Ga2Co3Ni2Fe3 (#99) | MACE-MPA-0 (machine-learned potential) | softest optical mode frequency at q = 0 (negative if unstable): 82.53 1/cm
wurtzite lithium chloride | CHGNet 0.3.0 (machine-learned potential) | softest optical mode frequency at q = 0 (negative if unstable): 58.35 1/cm
K2CdSiSe4 (I-4), +1.5% uniaxial strain along [110], other dimensions held | PBE | softest optical mode frequency at q = 0 (negative if unstable): 36.65 1/cm
MgCrO4 (magnesium chromate) (#141) | PBEsol | softest optical mode frequency at q = 0 (negative if unstable): 68.74 1/cm | average high-frequency dielectric constant: 4.191 | long-wavelength index of refraction (isotropic average): 2.047
PtTe2 (P-3m1) | rev-vdW-DF2 | softest optical mode frequency at q = 0 (negative if unstable): 107.3 1/cm
matlockite-type BaFCl | PBE | softest optical mode frequency at q = 0 (negative if unstable): 76.92 1/cm
MoSTe (#216) | SevenNet-0 (machine-learned potential) | softest optical mode frequency at q = 0 (negative if unstable): 40.31 1/cm
Li4NH (lithium nitride hydride) (#88), -1% (100) biaxial strain | PBEsol | softest optical mode frequency at q = 0 (negative if unstable): 161.9 1/cm | average high-frequency dielectric constant: 5.348 | long-wavelength index of refraction (isotropic average): 2.312
SnSiO4 (#65), +0.8% (001) biaxial strain | LDA | softest optical mode frequency at q = 0 (negative if unstable): 105.8 1/cm
Zn3MgS4 (#156), +2% (0001) biaxial strain | PBEsol | softest optical mode frequency at q = 0 (negative if unstable): 51.72 1/cm
Ruddlesden-Popper Ba2SnO4 (I4/mmm), -3.6% biaxial strain in the (001) plane | vdW-DF-C09 | softest optical mode frequency at q = 0 (negative if unstable): 105.1 1/cm
Co3RuSi8 (#166) | PET-OMat-S (machine-learned potential) | softest optical mode frequency at q = 0 (negative if unstable): 85.48 1/cm
Sn3SrBa2O9 (#123) | PBE | softest optical mode frequency at q = 0 (negative if unstable): 45.33 1/cm
Hg2Cd2S3Te (#156) | Stillinger-Weber (force field) | softest optical mode frequency at q = 0 (negative if unstable): 39.52 1/cm
Sc4AlN5 (I4/mmm), at 7.5 GPa | CHGNet 0.3.0 (machine-learned potential) | softest optical mode frequency at q = 0 (negative if unstable): -149.3 1/cm
PtNa2H6 (#225), +3% (001) biaxial strain | PBEsol | softest optical mode frequency at q = 0 (negative if unstable): 124.5 1/cm | average high-frequency dielectric constant: 3.349 | long-wavelength index of refraction (isotropic average): 1.830 | optical birefringence (extraordinary minus ordinary): 0.001
FeLiK2F6 (#164) | PBE | softest optical mode frequency at q = 0 (negative if unstable): -29.87 1/cm
MoScC2 (#194) | PET-OMat-S (machine-learned potential) | softest optical mode frequency at q = 0 (negative if unstable): 124.0 1/cm
GeSiO4 (#65), keeping the SnSiO4 lattice | rigid-ion Morse (force field) | softest optical mode frequency at q = 0 (negative if unstable): -229.0 1/cm
AgLiClBr (#123) | PBE (remark: doubtful) | softest optical mode frequency at q = 0 (negative if unstable): -143.5 1/cm
TlLiF4 (#166) | PBE | softest optical mode frequency at q = 0 (negative if unstable): -141.7 1/cm
TiWC2 (#187) | PBEsol | softest optical mode frequency at q = 0 (negative if unstable): 257.6 1/cm
BeHg2Te3 (#156) | PBEsol | softest optical mode frequency at q = 0 (negative if unstable): 20.19 1/cm
Hg3P2 (Pn-3m) | LDA | softest optical mode frequency at q = 0 (negative if unstable): -50.93 1/cm
ZnMgSSe (#156), under uniaxial strain of +1.6% in the [0001] direction | PBEsol | softest optical mode frequency at q = 0 (negative if unstable): 39.90 1/cm | average high-frequency dielectric constant: 5.499 | long-wavelength index of refraction (isotropic average): 2.345
rock-salt zirconium nitride (#225), +3% (001) biaxial strain | PET-MAD-S 1.6 (machine-learned potential) | softest optical mode frequency at q = 0 (negative if unstable): 399.3 1/cm
ZnLi2OSe (#123) | PBE | softest optical mode frequency at q = 0 (negative if unstable): -28.27 1/cm
Ga2PSb (#156), under 3 GPa pressure | LDA | softest optical mode frequency at q = 0 (negative if unstable): 42.25 1/cm
t-tellurium, +1.5% (11-20) biaxial strain | LDA | softest optical mode frequency at q = 0 (negative if unstable): 76.09 1/cm
VS2 (vanadium disulfide), 2D sheet, uniaxially strained in-plane by +0.75%, normal to a shortest lattice vector | PBEsol | softest optical mode frequency at q = 0 (negative if unstable): 248.8 1/cm
ZrSe2 (zirconium diselenide) (#164) | LDA | softest optical mode frequency at q = 0 (negative if unstable): 116.7 1/cm
GaIn3NSb3 (#25) | PET-MAD-S 1.6 (machine-learned potential) | softest optical mode frequency at q = 0 (negative if unstable): -166.8 1/cm